Computed values

[harmonic transition-state theory on r²SCAN+rVV10//rev-vdW-DF2] Langmuir–Hinshelwood step Al(N(CH3)2)2* + RuCl2(CO)3* → Al(N(CH3)2)2Cl* + RuCl(CO)3* on the Al-terminated RuAl(100) slab (remark: the same calculation in rev-vdW-DF2 missed its lab check on barriers; close to its periodic image, so may depend on the cell's size; a lower path, on which other bonds change too, may exist): 300 °C reverse rate constant per site at unit coverages, log10(k/s⁻¹) = 0.0
[ωB97M-V//ωB97X-D3(BJ)] gas-phase dissociation WCl5(SMe2)⁻ → WCl4(SMe2) + Cl⁻ (remark: not checked against measurements; far from the other functionals): dissociation energy at 0 K = 2.33 eV